DFT results

La3AuN (space group Pnma) by r²SCAN => weighted surface energy γ̄ (Wulff shape) 0.89 J/m2, area fraction of the dominant facet family in the Wulff shape 18 %, ECS flatness 1.05, elongation of the equilibrium crystal habit 1.04, sphericity of the equilibrium crystal shape 0.97, E_form (5 nm NP) -0.853 eV atom⁻¹
SrCa3Zr16C12N8 (space group R-3m) by r²SCAN => formation energy ΔEcp relative to the most competing phases 26 meV per atom, cohesive energy of the solid 7.00 eV atom⁻¹, D(EF) 0.07 per eV per atom
UCo2B2 (space group I4/mmm) by GGA-PBEsol => atomic volume 10.7 Å3/atom
Ni3Co5Te16 (space group P2/m) by r²SCAN => ρ_calc 7.65 g/cc, cohesive energy of the solid 3.24 eV atom⁻¹, D(EF) 0.36 per eV per atom
Mg2N3V (space group Cmc2_1, #36) by HSE => computed band-gap energy 3.04 eV
HN2O2PRa2 (space group Cmc2_1, #36) by r²SCAN+rVV10 => net spin moment 0.00 μB per atom
O13Si4V2 (space group P1, #1) by r²SCAN => formation energy -2.79 eV atom⁻¹
Au5Ba3Mg (space group Pnma, #62) by r²SCAN => shear modulus μ 16 GPa, Young modulus 42 GPa
BaKO24Si8Ti4 (space group C2/m, #12) by r²SCAN => ρ_calc 3.51 g/cc, formation energy ΔEcp relative to the most competing phases 67 meV per atom, cohesive energy of the solid 6.37 eV atom⁻¹, D(EF) 0.18 per eV per atom
Cu3Mg2Si (space group P6_3/mmc, #194) by r²SCAN => net spin moment 0.00 μB per atom
CaHfN2 (space group P4/nmm) by r²SCAN => formation energy -1.63 eV atom⁻¹
RhS14Ti3V4 (space group P3, #143) by HSE => computed smallest valence-to-conduction band separation at the same k-point 0.61 eV